| compound | space group | system | theory | remark | result |
|---|---|---|---|---|---|
| RuAl (ruthenium aluminide) | Pm3̄m, cubic | isolated 1.12 nm thick (111) slab, 13 atomic planes, both outermost planes Al, [12̄1] transport at 300 K | r2SCAN | not checked against measurements | ballistic conductance per unit width 10.5 G₀/nm; area-normalized ballistic conductance 0.729 ×10¹⁵ S/m²; (G_bal/A)/(G_bal/A)_bulk 0.533; conductivity ratio σ/σ_bulk assuming equal, constant relaxation times 0.243 |
| gas-phase dissociative ionization e⁻ + GaMe(NHtBu) → Ga(NHtBu)⁺ + CH3 + 2 e⁻ | - | - | PBE0-D3(BJ)//ωB97X-D3(BJ) | not checked against measurements | thermochemical threshold Eth(0 K) 8.70 eV |
| β-Si3N4(0001) with 6.0 NH2 and 6.0 NH per nm² | - | C atom (in C4H10AlO; bonded to 3 H and C; one of 2 alike) of the adsorbed product of the step N-H* + AlMe2(OiPr) → N-AlMe(OiPr)* + CH4, coverage 0.67 per nm² | PBEsol ΔSCF on r²SCAN+rVV10 geometries | its lab check passed, but had no case like this; the product may have lower forms | C 1s XPS peak position on a binding-energy scale zeroed at the adsorbate-free surface's vacuum level and calibrated with one measured line 288.70 eV |
| electron-impact ion-pair formation from gas-phase Co(CO)(NO)(PF₃) producing Co(NO)(PF₃)⁻ and CO⁺ | - | - | B2GP-PLYP-D3(BJ)//ωB97X-D3(BJ) | not checked against measurements | thermochemical threshold Eth(0 K) 14.13 eV |
| lone Cu ad-atom on Pd(111) | - | - | transition-state theory on RPBE with PBEsol's prefactor | the same calculation in r2SCAN+rVV10 missed its lab check on barriers; the slab's magnetism may be an artefact | adatom hop rate per path along the easy diffusion direction at 25 °C 3.6e+10 s⁻¹; adatom hop rate per path along the easy diffusion direction at 100 °C 8.3e+10 s⁻¹ |
| clean TiN(100) surface | - | W(CO)6 adsorbed, surface cell area 1.16 nm² | r²SCAN+rVV10 | - | shortest distance from the molecule's C to the surface's Ti 2.12 Å; shortest distance from the molecule's O to the surface's Ti 2.10 Å; maximum W-C bond elongation upon adsorption 9 %; net Bader charge on the adsorbed molecule -1.32 e |
| aqueous cleavage of the Si-O bond of Si(OSi(OH)3)F2-OSi(OH)3 (a cluster model of SiO2) by HF with H3O⁺ | - | 1 M pre-complexed etchant, +3 explicit H2O, associative route | r²SCAN-D4/SMD//B3LYP-D4 | this method missed its lab check; in ωB97M-V/SMD it lies below a neighboring minimum, so is no barrier from that side | relative Gibbs energy of TS2 (hydrogen transfer, 25 °C, separated reactants as zero) 30.9 kJ mol⁻¹; Gibbs free energy change from the isolated reactants to transition state 3 (silicon–oxygen bond scission) at 25 °C 35.5 kJ mol⁻¹ |
| isolated system of one neutral molybdenum atom and one neutral tellurium atom | - | most stable electronic state found within the spin-unrestricted approach | scalar-relativistic r²SCAN | - | ⟨S²⟩ value at R = 1.4 Å 2.02; ⟨S²⟩ value at R = 1.5 Å 1.01; ⟨S²⟩ value at R = 1.6 Å 1.01; ⟨S²⟩ value at R = 1.8 Å 6.04; ⟨S²⟩ value at R = 2 Å 6.07; ⟨S²⟩ value at R = 2.2 Å 6.15 |
| the gas-phase dissociative electron attachment e⁻ + AlCl3(AsH3) → AlCl3⁻ + AsH3 | - | - | PBE0-D3(BJ)//ωB97X-D3(BJ) | not checked against measurements | thermochemical threshold Eth(0 K) -0.74 eV |
| B4 zinc(II) oxide | - | Cu at an interstitial site (Cuᵢ), q = +1, n_def = 1 × 10²⁰ cm⁻³, no scattering by free carriers | PBEsol (partly with r²SCAN force constants) + T-matrix and Boltzmann transport | the same calculation in r2SCAN missed its lab check on dopants that give free carriers; the defect's scattering is probably a little low; the longest shear waves are probably too slow | mean phonon relaxation rate due to defect scattering at 0.5 THz 0.050 ns⁻¹; mean phonon relaxation rate due to defect scattering at 1 THz 1.1 ns⁻¹ |
| gaseous Sb(OEt) | - | name: ethoxoantimony | PBE0-D3(BJ)//ωB97X-D3(BJ) | not checked against measurements | vertical ionization energy 7.77 eV; adiabatic ionisation potential (AIP) 7.59 eV; vertical electron affinity (VEA) 1.00 eV; EA_adiab 1.13 eV; vertical photodetachment energy of the anion 1.18 eV |
| COOH* dissociation into CO* + OH* on the nitrogen-terminated (101̄1) surface of ε-TaN | - | - | optB88-vdW//rev-vdW-DF2 | the same calculation in rev-vdW-DF2 missed its lab check | reaction barrier measured from the adsorbed reactant 0.59 eV |